Computed values

| crystal | case | theory | remark | E_bind of Cl (isolated-atom reference, positive = stable against loss of the atom), same charge -1 with and without the atom [eV] | BE relative to gas-phase atomic Cl (EF − EV = 0 in Si, positive = favorable binding) [eV] | Cl detachment energy to a free atom (electron chemical potential at Si midgap, positive if bound) [eV] | Cl detachment energy to a free atom (electron chemical potential at the Si conduction band bottom, positive if bound) [eV] |
|---|---|---|---|---|---|---|---|
| an O vacancy with added Cl near the interface of HfO2/SiO2 on Si(001) | 0.1 Å into the amorphous SiO2 from interface 1, the upper (001) face of Si against SiO2 | DFT-HSE06 | one site in one model; the passivant doesn't stay bonded at the defect; its depth differs with its charge; not checked against measurements | 6.43 | 3.30 | 3.87 | 4.43 |